Simulation summary

- TiN (Fm-3m, cubic), (223) slab, unreconstructed, vicinal to Ti-ended (111), lowest-energy edge termination in PBEsol at midway chemical potentials, whose least coordinated atom is N with 3 neighbours, with 1.3 more N atoms per period than the crystal and its terraces would have: DFT-PBEsol (remark: not checked against measurements) work function Φ 4.3 eV [experimental value: TiN (Fm-3m): work function 4.5 eV]
- NiSi2, (375) surface, fluorite structure, unreconstructed, terrace ending in a whole Si-Ni-Si layer, vicinal to (111), second lowest-energy edge termination in PBEsol at midway chemical potentials, whose least coordinated atom is Si with 5 neighbours, stoichiometric: LDA on rescaled PBEsol geometries (remark: not checked against measurements) work function Φ 5.0 eV